First-principles data

| crystal | symmetry | case | functional | remark | result |
|---|---|---|---|---|---|
| reaction Rh(CH2CHCHCH2)(Cp)* → Rh(Cp)* + CH2CHCHCH2* on Rh(211) | - | - | harmonic transition-state theory on optB88-vdW//rev-vdW-DF2 | the same calculation in rev-vdW-DF2 missed its lab check on barriers; an adsorbate's ring lies on the surface, and has nearly left its metal; DFT didn't follow the whole path | common logarithm of the rate constant of the back reaction in s⁻¹ per site, at 300 °C and unit coverages 1.0 |
| diffusion of the pair of substitutional S and a vacancy on Si sites along the (101) twin boundary in C54 TiSi2 | - | in the a<b<c setting | DFT-r2SCAN | not checked against measurements | E_segr vs the same defect in bulk TiSi2 (<0 = bound) -1.29 eV |
| the reaction Hf(NH3)Cl3* → Hf(HCl)(NH2)Cl2* on Hf/N-terminated HfN(100) | - | - | harmonic transition-state theory on r²SCAN+rVV10//rev-vdW-DF2 | the same calculation in rev-vdW-DF2 missed its lab check on barriers | log₁₀ of the forward rate constant k_f (s⁻¹) at 200 °C -4.0; log₁₀ of the forward rate constant k_f (s⁻¹) at 300 °C -1.1; log₁₀ of the forward rate constant k_f (s⁻¹) at 400 °C 1.0; log10 of the reverse rate constant in s⁻¹ at 300 °C 12.0 |
| GaSb (gallium(III) antimonide) | F-43m | (110)[001] shear loading, all other σ_ij = 0 | DFT-r2SCAN | - | d(Ga–Sb) of the most stretched bond at shear strain γ = 0% 2.657 Å; d(Ga–Sb) of the most stretched bond at shear strain γ = 1.4% 2.665 Å; d(Ga–Sb) of the most stretched bond at shear strain γ = 3.5% 2.678 Å; d(Ga–Sb) of the most stretched bond at shear strain γ = 7% 2.702 Å; d(Ga–Sb) of the most stretched bond at shear strain γ = 10.5% 2.729 Å; d(Ga–Sb) of the most stretched bond at shear strain γ = 14% 2.756 Å |
| zinc-blende boron monoarsenide | - | interstitial platinum (Pt_i) | DD-RSH-CAM | a lower state may be missing; unreliable, as a larger cell changes the relaxation energy greatly; this method missed its lab check on levels | reorganization energy for electron capture by the q = +1 defect 0.33 eV; mean energy of the phonons coupled to electron capture by a center of charge +1 35 meV |
| *CH3CHOH → *CH3COH + *H over Pt(111) | - | - | rev-vdW-DF2 | this method missed its lab check | forward barrier E_a,fwd, referenced to the adsorbed reactant 0.45 eV |
| a bilayer of boron phosphide on MoSSe (Se-Mo-S from the bottom) in AbA Ca stacking | - | sites lettered from the bottom, anions in capitals, strained to a common lattice | rev-vdW-DF2 | not checked against measurements | calculated VBM–CBM gap 0.97 eV |
| SiO2 on Si0.5Ge0.5(001) strained to Si | - | interstitial H (charge +1; 8.3 Å into the Si0.5Ge0.5 from the interface; nearest its centre are H at 0.0 Å, Si at 1.6 Å and Ge at 1.7 Å) in a stack | PBEsol on HSE06 geometries | atoms' shifts narrowly missed their lab check; one small model of the interface; the alloy is an ordered stand-in | initial-state contribution to the defect-induced Ge 2p binding-energy shift ΔE_B, averaged over 2 atoms at a distance of 3.3 Å from the defect center 0.34 eV; initial-state contribution to the defect-induced Si 2p binding-energy shift ΔE_B, averaged over 2 atoms at a distance of 3.7 Å from the defect center 0.29 eV; initial-state contribution to the defect-induced Ge 2p binding-energy shift ΔE_B, averaged over 2 atoms at a distance of 3.9 Å from the defect center 0.27 eV; defect-induced initial-state Si 2p CLS of a single atom at 3.9 Å from the centre of the defect 0.28 eV; defect-induced initial-state Ge 2p CLS of a single atom at 4.0 Å from the centre of the defect 0.26 eV; defect-induced initial-state Si 2p CLS of a single atom at 4.2 Å from the centre of the defect 0.27 eV |
| InGaZnO4 (amorphous) | - | In atom (bonded to 6 O; 3.70 Å from the defect) at an O vacancy holding one H (charge -1; as H on metal; the missing O was bonded to 2 In and 2 Zn; nearest metals Zn at 1.8 Å, Zn at 2.0 Å, In at 2.1 Å, In at 2.6 Å and Zn at 3.8 Å) | DFT-r2SCAN | not checked against measurements; a learned potential made the glass; it may ionize in a larger cell; metals trap two of the electrons, and in HSE06 such forms are almost never as stable as charge +1; without the cell's charged background, about 0.2 eV higher per unit of positive charge; with the core hole its sign may differ | initial-state ΔBE(In 1s) vs. the In mean in the defect-free film 0.02 eV; defect-induced initial-state shift in the In 1s binding energy of the same atom -0.13 eV |
| amorphous In-Ga oxide (In:Ga = 1:5) | - | Ga atom (bonded to 5 O at 1.82 to 2.25 Å), defect-free, quenched sample 6 | HSE06 on r²SCAN geometries | such values missed their lab check; a learned potential made the glass | ⁷¹Ga quadrupolar coupling constant C_Q 27.6 MHz |
| an extra Zr atom in amorphous Ru50Zr50 | - | relaxed from the largest voids, mean over sites | PBEsol on r²SCAN geometries | the same calculation in r2SCAN missed its lab check; a learned potential made the glass; other atoms move most in some hops; single hops understate the barrier to diffusion | minimum single-hop barrier 1.23 eV |
| anatase TiO2 | I41/amd | Ni on Ti's site, charge +2, spin 1, about C2 symmetry, nucleus: Ti with 6 O at 1.81 to 2.16 Å, 2.16 Å from the atom with the most spin, mean of 2 alike | r²SCAN on HSE06 geometries | hardly checked against measurements for such a metal; a lower, rearranged state exists; in a test radical the isotropic part was over 25% off the all-electron value | isotropic part of the ⁴⁷Ti hyperfine tensor 1.59 MHz; dipolar hyperfine constant T for ⁴⁷Ti (A∥ = a_iso + 2T) 0.07 MHz |